Simulation summary

LAK on r2SCAN geometries gives a Zn atom (bonded to 4 O at 1.90 to 2.21 Å) in low-density amorphous InGaZnO<sub>4</sub> (5.24 g/cm³) (no defects, quench #1) (remark: such values missed their lab check; a learned potential made the glass; the sign means little, as η is near 1) a quadrupole coupling C_Q of ⁶⁷Zn of 26.3 MHz.